Simulation summary

Compound & System & Theory & Remark & Result \\
\hline
amorphous TiO2 with 4.1 OH per nm² & reaction O-[C3H9Si]* + Ti(NMe2)4 → O-Ti(NMe2)3* + [C3H9Si]NMe2 (Ti(NMe2)4 = tetrakis(dimethylamido)titanium) at a full inhibitor layer of (dimethylamino)trimethylsilane (bound by SiMe3(NMe2) + H* → SiC3H9* + C2H7N; 3.4 per nm²), less one molecule per cell,, 1.46 nm² cell & r2SCAN+rVV10 & one patch of a glass that a learned potential made & d(Si–N) of the reacting pair at the TS 2.06 angstrom; d(Ti–O) of the reacting pair at the TS 2.15 angstrom; d(Si–O) of the reacting pair at the TS 1.90 angstrom; d(Ti–N) of the reacting pair at the TS 2.17 angstrom \\
pseudomorphic Ag film on Pd(100) & - & r2SCAN+rVV10 & - & biaxial misfit strain relative to the film's own fcc (100) plane (tensile positive) -4.6 % \\
gas-phase reaction Pd(CO)3 → Pd(CO)2 + CO & - & a collision-limit estimate on ωB97M(2)//PBE0-D3(BJ) & not checked against measurements & log10 of an upper bound on the high-pressure rate constant in s⁻¹ at 200 °C 9.2; log10 of an upper bound on the high-pressure rate constant in s⁻¹ at 300 °C 10.6; log10 of an upper bound on the high-pressure rate constant in s⁻¹ at 400 °C 11.6 \\
gas-phase reaction HfCp2Cl2 + SiH(NH2)3 → HfHCpCl2 + Si(NH2)3(cyclo[CHCHCHCHCH]) & second reactant: a molecular model of a hydride on nitride; surface modeled: silicon nitride & transition-state theory with Eckart tunneling on r2SCAN-D4//ωB97X-D3(BJ) & not checked against measurements & common logarithm of the high-pressure limiting rate coefficient in cm³ molecule⁻¹ s⁻¹ at 100 °C -38.0; common logarithm of the high-pressure limiting rate coefficient in cm³ molecule⁻¹ s⁻¹ at 200 °C -33.4; common logarithm of the high-pressure limiting rate coefficient in cm³ molecule⁻¹ s⁻¹ at 300 °C -30.3; common logarithm of the high-pressure limiting rate coefficient in cm³ molecule⁻¹ s⁻¹ at 400 °C -28.1 \\
isolated neutral Ge–Pt atom pair & lowest potential curve found, separated-atom asymptote set to zero & scalar-relativistic PBE0 & not checked against measurements & interatomic potential at 0.8 Å 508.7 eV; interatomic potential at 0.9 Å 311.5 eV \\
zinc-blende Ge$_{0.5}$Si$_{0.5}$ & vacancy on the Ge sublattice, ordered host, defect in charge state +2, excluding free-carrier scattering & HSE06 (partly with r2SCAN force constants) + T-matrix and Boltzmann transport & the same calculation in r2SCAN missed its lab check on dopants that give free carriers; rough, as it's largely extrapolated to long waves; from a small supercell, whose images affect the defect strongly; the real, disordered material conducts heat much less well; a lower structure may have been missed; this charge state may not be the stable one; rough, as an atom is too loosely held to be harmonic & lattice thermal conductivity κ$_{L}$ (300 K, 1e21 defects/cm³) 6.13 W/m·K \\
α-cristobalite SiO$_{2}$(101) slab terminated by 4.9 single Si–OH groups per nm² of surface & etch step (*O)3SiF + H2S(g) → (*O)2SiF(SH) + *OH (H2S breaking the Si-O back bond), 1.63 nm² slab model & transition-state theory on RPBE//r2SCAN+rVV10 & r2SCAN+rVV10 missed its lab check on barriers & log10 reaction rate (s⁻¹ per free site, from gas, 1 Torr, 25 °C) -28.8; log10 reaction rate (s⁻¹ per free site, from gas, 1 Torr, 250 °C) -15.7; log10 reaction rate (s⁻¹ per free site, from gas, 1 Torr, 600 °C) -8.5; log10 k (k in s⁻¹, reaction from the adsorbed state, 25 °C) -21.0 \\
amorphous 1:1:2 indium-gallium-zinc oxide & Ga atom (bonded to 4 O; 2.93 Å from the defect) at an O vacancy holding one H (charge +1; as H on metal; the missing O was bonded to 1 In, 1 Ga and 2 Zn; nearest metals Zn at 1.9 Å, Zn at 1.9 Å, In at 2.3 Å, Ga at 2.9 Å and Ga at 3.6 Å) & HSE06 on r2SCAN geometries & such values missed their lab check; a learned potential made the glass & ⁷¹Ga quadrupole coupling constant (C_Q) 33.3 MHz \\